[r2SCAN meta-GGA] In-Ga-Zn oxide (amorphous, 2:1:1 metal atomic ratio), H atom (neighbours In at 1.78 Å (which has 3 O), In at 2.12 Å (5 O); nearest O at 2.61 and 2.70 Å) at an O vacancy with one H 2.3 Å away (charge 0; as H on metal; the missing O was bonded to 4 In; the metals nearest to the vacant site are In at 1.9 Å, In at 2.3 Å, In at 2.6 Å, In at 2.8 Å and In at 3.5 Å) (remark: not checked against measurements; a learned potential made the glass; this form is never the stable one in HSE06): ¹H Fermi contact hyperfine coupling = 42.3 MHz, principal ¹H hyperfine coupling constant of least magnitude = 40.6 MHz, ¹H hyperfine interaction along the principal axis of second-strongest coupling = 40.9 MHz, ¹H HFCC (largest-magnitude principal component) = 45.4 MHz